Simulation summary

When the ligand transfer F* + NbCl5 → Cl* + NbFCl4, which hands Cl to a top Si atom (originally bonded to 3 O and 1 F) on am-SiO2 with 4.1 F per nm² of surface (A = 1.45 nm² per surface cell) is calculated with HSE06-D3(BJ)//r²SCAN+rVV10 (remark: not checked against measurements; one patch of a glass that a learned potential made; the surface is metastable, as it has a lower form), the E_ads of the reactant prior to reaction (more negative = stronger binding) is -0.77 eV, the overall reaction energy, separated reactants to separated products is 0.33 eV, the reaction energy before product desorption, relative to the separated reactants is -0.18 eV and the E_des of the gaseous product is 0.51 eV.